DFT results

## ScWB3 (Cmcm)
r2SCAN meta-GGA results
permittivity at 633 nm (ε1): 3.7
permittivity at 633 nm (ε2): 22

## Ba3CaNi (Pm-3m)
r2SCAN meta-GGA results
permittivity at 633 nm (ε1): -7.1
permittivity at 633 nm (ε2): 10

## PdC8O2N2H10I2 (P-1)
r2SCAN+rVV10 shifted to the HSE06 gap results
refractive index at 589 nm (at 20° from a): 1.83
refractive index at 589 nm (at 46° from c): 1.92
refractive index at 589 nm (at 53° from b): 2.05

## SrYGa (Cmcm)
r2SCAN meta-GGA results
elastic constant (C44): 14.9 GPa
elastic constant (C55): 33.7 GPa
elastic constant (C66): 23.3 GPa

## KOsCl6 (C2/c)
r2SCAN+rVV10 results
Neel temperature: 45 K
mean field temperature: 68 K
Curie Weiss temperature: -102 K
magnon bandwidth: 14 meV
fastest magnon speed: 9.1 km/s
slowest magnon speed: 3.2 km/s

## Ta11O2 (P1)
r2SCAN meta-GGA results
nearest neighbours (Ta–O): 2.04 Å
nearest neighbours (Ta–Ta): 2.69 Å

## NaTlCdF6 (P42nm)
r2SCAN meta-GGA results
electron mass (in the ab plane): 0.60 m_e
electron mass (along c): 0.56 m_e

## Cu2As (P4/nmm)
r2SCAN meta-GGA results
interband ε2 (0.5 eV): 44
interband ε2 (0.75 eV): 26
interband ε2 (1 eV): 19
interband ε2 (1.25 eV): 16
interband ε2 (1.5 eV): 11
interband ε2 (2 eV): 5.7

## Tl2USi4O12 (C2/c)
r2SCAN meta-GGA results
mean Bader basin volume (Tl): 31.0 Å³
mean Bader basin volume (U): 14.6 Å³
mean Bader basin volume (Si): 2.7 Å³
mean Bader basin volume (O): 17.3 Å³

## PdSnSb (P21/c)
r2SCAN meta-GGA results
plasma frequency: 2.60 eV
rms Fermi velocity: 5.55 ×10⁵ m/s
resistivity times mean free path: 44.0 ×10⁻¹⁶ Ω m²
lowest plasma frequency: 2.32 eV
highest plasma frequency: 3.03 eV
resistivity times mean free path along best axis: 35.2 ×10⁻¹⁶ Ω m²

## Rb2CeBr4Cl2 (C2/m)
r2SCAN+rVV10 shifted to the HSE06 gap results
refractive index at 589 nm (at 41° from c): 1.91
refractive index at 589 nm (at 36° from a): 1.98
refractive index at 589 nm (along b): 2.03

## TaVGeC (P-6m2)
r2SCAN meta-GGA results
formation energy: -0.51 eV per atom

## Ti2NbZn (P4/mmm)
r2SCAN meta-GGA results
quadrupole coupling size (Nb): 37.0 MHz
highest NQR line (Nb): 6.17 MHz
field gradient Vzz (Zn): -4.94 ×10²¹ V/m²
field gradient's asymmetry (Zn): 0.00
quadrupole coupling size (Zn): 14.6 MHz
highest NQR line (Zn): 4.37 MHz

## In2SnSe5 (P1)
r2SCAN+rVV10 results
distance to the next valence band: 0.20 eV

## La2Rh4Sn3Bi (P-4m2)
r2SCAN meta-GGA results
states at Fermi level with spin-orbit coupling: 0.60 per eV per atom

## Ba2CdUS5 (Cmc21)
r2SCAN+rVV10 results
hole mass (along a): 0.76 m_e
hole mass (along c): 6.1 m_e

## K2Zn5As4 (Cmcm)
r2SCAN meta-GGA results
electron density of states mass: 0.26 m_e
effective density of conduction states at 300 K: 3.2e+18 per cm³
distance to the next conduction band: 0.47 eV
hole mass: 0.44 m_e
hole density of states mass: 1.2 m_e
effective density of valence states at 300 K: 3.2e+19 per cm³

## Ba2MnPaS5 (Cmc21)
r2SCAN+rVV10 shifted to the HSE06 gap results
refractive index at 589 nm (along a): 2.44
refractive index at 589 nm (along b): 2.39
refractive index at 589 nm (along c): 2.30

## NaZn4Sb3 (P63/mmc)
r2SCAN meta-GGA results
electrons per atom (filled shells, Zn 3d): 10
band centre from the Fermi level (filled shells, Zn 3d): -7.91 eV
electrons per atom (filled shells, Sb 5s): 1.8
band centre from the Fermi level (filled shells, Sb 5s): -9.76 eV
electrons per atom (filled shells, Sb 5p): 4.5
band centre from the Fermi level (filled shells, Sb 5p): -2.94 eV

## VWPd6 (P-6m2)
r2SCAN meta-GGA results
states at Fermi level with spin-orbit coupling: 0.52 per eV per atom

## BaCuSnP (P4/nmm)
r2SCAN+rVV10 results
electrons per atom (filled shells, Ba 5p): 6.0
band centre from the Fermi level (filled shells, Ba 5p): -13.51 eV
electrons per atom (filled shells, Cu 3d): 9.7
band centre from the Fermi level (filled shells, Cu 3d): -3.17 eV
electrons per atom (filled shells, Sn 5s): 1.5
band centre from the Fermi level (filled shells, Sn 5s): -7.02 eV

## PaOSCl (R3m)
r2SCAN shifted to the HSE06 gap + SOC results
computed onset above band gap: 0.26 eV
onset of direct absorption at 10 per μm: 2.92 eV
direct absorption at 589 nm: 0.00 per μm
efficiency of an ideal solar cell 0.5 μm thick by direct absorption: 6.9 %

## SmMn6Ge6 (P6/mmm)
r2SCAN meta-GGA results
volume: 14.8 Å³ per atom

## Rh3PtSn2 (Pmc21)
r2SCAN meta-GGA results
resistivity times mean free path along worst axis: 30.1 ×10⁻¹⁶ Ω m²

## Th2H2TeS2 (R-3m)
r2SCAN meta-GGA results
r2SCAN gap without the coupling: 2.97 eV

## BeSn2F6 (C2/c)
HSE06 hybrid DFT results
computed least direct gap: 5.36 eV
computed band gap with spin-orbit coupling: 5.22 eV
computed least direct gap with spin-orbit coupling: 5.33 eV

## PuCoC2 (Amm2)
r2SCAN meta-GGA results
nearest neighbours (C–C): 1.40 Å
nearest neighbours (Co–C): 1.94 Å
nearest neighbours (Pu–C): 2.66 Å

## Sc2TaFe (P4mm)
r2SCAN meta-GGA results
nearest neighbours (Ta–Fe): 2.59 Å
nearest neighbours (Sc–Fe): 2.80 Å
nearest neighbours (Sc–Ta): 3.01 Å

## Zr2RuZn (P4/mmm)
r2SCAN meta-GGA results
field gradient Vzz (Zr): -0.95 ×10²¹ V/m²
field gradient's asymmetry (Zr): 0.00
quadrupole coupling size (Zr): 4.04 MHz
highest NQR line (Zr): 1.21 MHz
field gradient Vzz (Ru): -1.57 ×10²¹ V/m²
field gradient's asymmetry (Ru): 0.00

## Sr2MnMoO6 (C2/c)
r2SCAN+U results
energy above hull: 0.0 meV/atom
density: 5.47 g/cm³
experiment: Sr2MnMoO6 ((NH4)3FeF6 type, Fm-3m): density = 5.516 g/cm³ (X-ray density)

## CaPd2Al3 (P6/mmm)
r2SCAN meta-GGA results
electrons per atom (filled shells, Pd 4d): 9.4
band centre from the Fermi level (filled shells, Pd 4d): -3.65 eV
electrons per atom (filled shells, Al 3p): 2.4
band centre from the Fermi level (filled shells, Al 3p): -3.18 eV

## Y2Cu4AuGa3 (P-4m2)
r2SCAN meta-GGA results
plasma frequency: 5.31 eV
rms Fermi velocity: 5.90 ×10⁵ m/s
resistivity times mean free path: 10.8 ×10⁻¹⁶ Ω m²
lowest plasma frequency: 3.44 eV
highest plasma frequency: 6.04 eV
resistivity times mean free path along best axis: 8.45 ×10⁻¹⁶ Ω m²